Simulation summary

formula; case; theory; remark; result
bare RuAl(110) surface; "Cl atom (in Cl2Sn; bonded to Sn, and to Ru of the surface) of reacted SnCl4 (split into Cl2Sn (on Ru) and 2 × Cl (on Al and Ru)), θ = 1.00 nm⁻²"; RPBE ΔSCF on r2SCAN+rVV10 geometries; "not checked against measurements; other products may be lower"; core-level Cl 2p3/2 binding-energy shift (relative to Cl bonded to Sn in gaseous SnCl4, after adding the adsorbate-free surface's work function) -3.20 eV
OH-terminated amorphous InGaZnO4 (6.9 OH nm⁻²); "Cl atom (bonded to Hf; accepting an H bond from O; Cl-Hf 2.43 Å) of intact adsorbed HfCl4, θ = 0.86 nm⁻²"; PBEsol ΔSCF on r2SCAN+rVV10 geometries; "not checked against measurements; one small patch, and a learned potential made the glass; the surface is metastable, as it has a lower form; a bond of the surface opens"; core-level Cl 2p3/2 binding-energy shift (relative to Cl bonded to Hf in gaseous HfCl4) -3.69 eV
bare (110)-oriented molybdenum surface; Cl atom (bonded to 3 Mo of the surface) of the adsorbed product of the step MoOCl4 → MoOCl3* + Cl*, θ = 0.89 nm⁻²; PBEsol ΔSCF on r2SCAN+rVV10 geometries; "not checked against measurements; the product may have lower forms"; core-level Cl 2p3/2 binding-energy shift (relative to Cl bonded to Mo in gaseous MoOCl4, after adding the adsorbate-free surface's work function) -1.61 eV
bare (111)-oriented iridium surface; "Cl atom (in Cl3Ge; bonded to Ge) of reacted GeCl4 (split into Cl3Ge (on Ir) and Cl (on Ir)), θ = 0.98 nm⁻²"; r2SCAN ΔSCF on r2SCAN+rVV10 geometries; "not checked against measurements; other products may be lower; a charge-transfer final state, so the main line may lie higher"; "core-level Cl 2p3/2 binding-energy shift (relative to Cl bonded to Ge in gaseous GeCl4, after adding the adsorbate-free surface's work function) -2.31 eV; final-state (screening) part of the Cl 2p3/2 shift (relative to Cl bonded to Ge in gaseous GeCl4, after adding the adsorbate-free surface's work function) -2.35 eV"
hydroxylated monoclinic HfO2 (-111) facet with 2.3 terminal OH and 2.3 μ-OH groups per nm²; "Cl atom (bonded to B; accepting an H bond from O) of intact adsorbed BCl3, θ = 0.76 nm⁻²"; r2SCAN ΔSCF on r2SCAN+rVV10 geometries; "not checked against measurements; a bond of the surface opens"; "core-level Cl 2p3/2 binding-energy shift (relative to Cl bonded to B in gaseous BCl3) -2.55 eV; initial-state part of the Cl 2p3/2 shift (relative to Cl bonded to B in gaseous BCl3) -1.27 eV; final-state (screening) part of the Cl 2p3/2 shift (relative to Cl bonded to B in gaseous BCl3) -1.28 eV"
SiO2 (amorphous, dried, strained and exposed Si, free OH: 1.4/nm²); "Cl atom (bonded to B; one of 3 alike) of intact adsorbed BCl3, θ = 0.69 nm⁻²"; r2SCAN ΔSCF on r2SCAN+rVV10 geometries; "not checked against measurements; one small patch, and a learned potential made the glass; the surface is metastable, as it has a lower form; at best metastable, as a reacted form is lower"; "core-level Cl 2p3/2 binding-energy shift (relative to Cl bonded to B in gaseous BCl3) -2.11 eV; initial-state part of the Cl 2p3/2 shift (relative to Cl bonded to B in gaseous BCl3) -1.16 eV; final-state (screening) part of the Cl 2p3/2 shift (relative to Cl bonded to B in gaseous BCl3) -0.95 eV"
0.25 ML O(hcp)/Ru(0001)-(2×2); Cl atom (bonded to 3 Ru of the surface) of reacted SiH2Cl2 (split into ClHSi (on O and Ru), H (on Ru) and Cl (on Ru)), θ = 0.99 nm⁻²; RPBE ΔSCF on r2SCAN+rVV10 geometries; "not checked against measurements; other products may be lower"; core-level Cl 2p3/2 binding-energy shift (relative to Cl bonded to Si in gaseous SiH2Cl2, after adding the adsorbate-free surface's work function) -2.75 eV
pristine NiSi(010) in the Pnma setting with b as the smallest lattice parameter; Cl atom (bonded to Si, and to Ni of the surface) of intact adsorbed Si2Cl6, θ = 0.89 nm⁻²; PBEsol ΔSCF on r2SCAN+rVV10 geometries; "not checked against measurements; the thin slab distorts; the surface is metastable, as it has a lower form; at best metastable, as a reacted form is lower"; core-level Cl 2p3/2 binding-energy shift (relative to Cl bonded to Si in gaseous Si2Cl6, after adding the adsorbate-free surface's work function) -1.34 eV